Computed values

1. Zr4NiPd (P4/mcc): r2SCAN zirconium 4d density of states at the Fermi energy per eV per zirconium atom 1.09, nickel 3d density of states at the Fermi energy per eV per nickel atom 0.47, palladium 4d density of states at the Fermi energy per eV per palladium atom 0.14
2. intermetallic YMg2Ag (Cmcm): r2SCAN resistivity–mean free path product along the worst axis 23.5 ×10⁻¹⁶ Ω m²
3. NaPO3 (P-1): r2SCAN hole mass 16° off [111] 10 m0, hole mass 9° off [10−1] 15 m0
4. intermetallic RbPaBi2 (R-3m): HSE06 calculated minimum direct energy gap 1.54 eV, bandgap calculated with spin–orbit coupling (SOC) 0.63 eV, calculated direct band gap with SOC 1.16 eV
5. Fr2GeF6 (P-3m1): r²SCAN+SOC valence-band spin splitting Δv 0.00 meV, linear spin-splitting coefficient for holes 0.00 eV Å, spin-orbit-induced spin splitting in the conduction band 0.00 meV, linear spin-splitting coefficient of the conduction band 0.00 eV Å
6. C21H15BrN2S (P-1): r²SCAN+rVV10 ⟨V_Bader⟩(C) 10.7 Å3, ⟨V_Bader⟩(H) 6.4 Å3, ⟨V_Bader⟩(N) 14.2 Å3, ⟨V_Bader⟩(S) 27.8 Å3, ⟨V_Bader⟩(Br) 34.7 Å3
7. intermetallic Au3InBi (P21/m): r2SCAN (remark: elastically unstable) second-order elastic constant C11 105 GPa, second-order elastic constant C12 81.3 GPa, second-order elastic constant C13 85.5 GPa, second-order elastic constant C22 102 GPa, second-order elastic constant C23 79.5 GPa, second-order elastic constant C33 129 GPa
8. intermetallic Ru2ZrAl (P4/mmm): r2SCAN interband part of Im ε(ω) at a photon energy of 3 eV 16, interband part of Im ε(ω) at a photon energy of 5 eV 14